Calculated properties

When Ru deposition on an Ru(0001) substrate by thermal ALD with sequential exposures to Ru(1,3-C6H8)(CO)₃ and CH₃OH (doses: 10 Pa for 2 s then 100 Pa for 10 s, with 5 s purges, chd: 1,3-cyclohexadiene) is calculated with a mean-field microkinetic model on optB88-vdW//rev-vdW-DF2 (worse than guessing on published processes) (remark: this model missed its lab check; the model has no sink for the precursor's carbon, so any that stays limits growth; unlimited, CVD-like growth from an endless supply of gas, with solid C favoured; not yet steady), the net Ru atom uptake per ALD cycle at 300 °C is 150 atoms/nm² and the net Ru atom uptake per ALD cycle at 400 °C is 9100 atoms/nm².